α-cristobalite SiO2(101) at a single-silanol coverage of 4.9 groups/nm², etch step (*CH2)SiF2(CH3) + HCl(g) → *CH3 + SiClF2(CH3)(g) (HCl breaking the last Si-C back bond), cell area 1.63 nm² | r2SCAN+rVV10 | equilibrium length of the product's new C-H bond 1.09 Å